DFT results

cubic ordered In$_{0.25}$Al$_{0.75}$P [P$\bar{4}$3m], palladium-for-aluminum substitution (PdAl), an ordered alloy
functional: r2SCAN
Bader charge of the Pd atom in charge state +2: 0.02 e
Bader charge of the Pd atom in charge state +1: 0.01 e
Bader charge of the Pd atom in charge state 0: 0.01 e
Bader charge of the Pd atom in charge state -2: -0.10 e

cubic ordered ZnSe$_{0.25}$S$_{0.75}$ [P$\bar{4}$3m], palladium-for-zinc substitution (PdZn), an ordered alloy
functional: r2SCAN
Bader charge of the Pd atom in charge state 0: 0.43 e
Bader charge of the Pd atom in charge state -1: 0.23 e
Bader charge of the Pd atom in charge state -2: -0.06 e

cubic scandium sesquioxide, palladium-for-scandium substitution (PdSc), on the 8a site with 6 O neighbours at a mean 2.12 Å
functional: r2SCAN
Bader charge of the Pd atom in charge state +1: 1.50 e
Bader charge of the Pd atom in charge state 0: 1.26 e
Bader charge of the Pd atom in charge state -1: 1.02 e
Bader charge of the Pd atom in charge state -2: 0.58 e
Bader charge of the Pd atom in charge state -3: 0.04 e

3C-gallium monophosphide, palladium-for-gallium substitution (PdGa)
functional: r2SCAN
remark: this charge state isn't settled
Bader charge of the Pd atom in charge state +1: 0.00 e
Bader charge of the Pd atom in charge state -1: -0.05 e

tetragonal ordered In$_{0.5}$Al$_{0.5}$P [P$\bar{4}$m2], palladium-for-aluminum substitution (PdAl)
functional: r2SCAN
Bader charge of the Pd atom in charge state -2: -0.09 e